{"compound": "α-CsCl", "space_group": "Pm-3m", "method": "GW (G0W0 from LDA)", "calculated min. direct gap [eV]": 7.856, "experiment": "band gap 8.3 eV (CsCl type, mostly low-temperature values)"}
{"compound": "cubic lanthanum trihydride", "system": "uniaxially strained by -0.5% along [110]", "method": "LDA (VWN)", "remark": "doubtful", "N(E) within ~0.2 eV of EF [states/eV per atom]": 0.036}
{"compound": "tetragonal bismuth ferrite", "system": "biaxially strained by +0.8% in the (001) plane", "method": "rev-vdW-DF2", "unit-cell parameter a [Å]": 3.744, "unit-cell parameter c [Å]": 4.700, "theoretical density [g cm⁻³]": 7.884, "mean nearest-neighbour (NN) spacing [Å]": 1.998, "shortest center-to-vertex distance in the O coordination polyhedron [Å]": 1.851, "distance from oxygen to the furthest atom in its first coordination sphere [Å]": 1.977, "experiment": "unstrained BiFeO3 (rhombohedral R3c): density 8.33 g/cm³ (powder, X-ray density, XRD Rietveld)"}
{"compound": "CoPdNi₂", "space_group": "C2/m", "system": "under uniaxial strain of +2% in the [100] direction, other dimensions fixed", "method": "EAM (force field)", "E(ε) − E(0) [meV atom⁻¹]": 3.772, "applied uniaxial stress (σ > 0 for tension) [GPa]": 4.817}